Calculated properties

- C₁₀H₈ClP₃ (P-1): r2SCAN+D3(BJ) minimum optical phonon frequency ω_min at the Γ point (imaginary modes negative) -25.03 cm^-1
- Ni₃Rh₃IrMo (P-4m2): r2SCAN minimum optical phonon frequency ω_min at the Γ point (imaginary modes negative) 108.3 cm^-1
- Rh₆NbHf₃Y₂ (I4mm): PET-OMat-S (machine-learned potential) minimum optical phonon frequency ω_min at the Γ point (imaginary modes negative) 49.10 cm^-1
- Zn₂Nb₃ (I4/mmm): PBEsol minimum optical phonon frequency ω_min at the Γ point (imaginary modes negative) 81.35 cm^-1
- C₅FeO₅ (C2/c), at p = 4.5 GPa: PET-OMAD-S+D3(BJ) (machine-learned potential) minimum optical phonon frequency ω_min at the Γ point (imaginary modes negative) 50.15 cm^-1
- Ni₃PdV₂ (P4/mmm): PET-OMat-S (machine-learned potential) minimum optical phonon frequency ω_min at the Γ point (imaginary modes negative) 92.93 cm^-1
- Ni₄Co₃Fe₃ (P3m1): EAM (force field) minimum optical phonon frequency ω_min at the Γ point (imaginary modes negative) 33.25 cm^-1
- Sn₄S₇Te (P3m1): rVV10 minimum optical phonon frequency ω_min at the Γ point (imaginary modes negative) -140.7 cm^-1
- ZrIn2Ga (I4/mmm): HSE06 minimum optical phonon frequency ω_min at the Γ point (imaginary modes negative) 88.28 cm^-1
- Ni₃Zr₃Ge₂Si (P-62m): PBEsol minimum optical phonon frequency ω_min at the Γ point (imaginary modes negative) 93.79 cm^-1
- MoV₄Hf (Cmmm): PET-OMat-S (machine-learned potential) minimum optical phonon frequency ω_min at the Γ point (imaginary modes negative) 110.2 cm^-1
- XeC₂O₄F₂ (C2/m), at p = 1.5 GPa: r2SCAN+D3(BJ) minimum optical phonon frequency ω_min at the Γ point (imaginary modes negative) 65.27 cm^-1
- Al₃Ga₅NSb₇ (Pmm2): PET-OMAD-S (machine-learned potential) minimum optical phonon frequency ω_min at the Γ point (imaginary modes negative) -164.9 cm^-1
- GaMn₂AgSe₄ (I-42m): PET-OMat-S (machine-learned potential) (remark: not the ground state) minimum optical phonon frequency ω_min at the Γ point (imaginary modes negative) 43.20 cm^-1
- In₃Ba₇O₂ (Cmmm): PBEsol minimum optical phonon frequency ω_min at the Γ point (imaginary modes negative) 31.20 cm^-1
- 1T-manganese ditelluride: r2SCAN+rVV10 minimum optical phonon frequency ω_min at the Γ point (imaginary modes negative) 81.45 cm^-1